Calculated properties

1. tetragonal KTbCu2F8 (I422): r²SCAN shifted to the HSE06 gap refractive index at 589 nm (E ⊥ c) 1.48, refractive index along the c axis at 589 nm 1.50
2. ScAsO3 (R3m): r²SCAN shifted to the HSE06 gap refractive index at 589 nm (E ⊥ c) 1.99, refractive index along the c axis at 589 nm 1.89
3. monoclinic C8H7NO2 (P21): r²SCAN+rVV10 shifted to the HSE06 gap n (λ = 589 nm, E at 36° to a) 1.56, n at 589 nm along the indicatrix axis 31° from the crystallographic c axis 2.17, refractive index along the b axis at 589 nm 2.18
4. monoclinic Fe3Al5O12 (C2/m): r²SCAN+U shifted to the HSE06 gap n (λ = 589 nm, E at 17° to a) 1.93, refractive index along the b axis at 589 nm 1.94, n at 589 nm along the indicatrix axis 17° from the crystallographic c axis 1.95